DFT results

rSCAN predicts that Rh3Li2NaO6 (C2/m, No. 12) has a calculated VBM–CBM gap of 1.72 eV.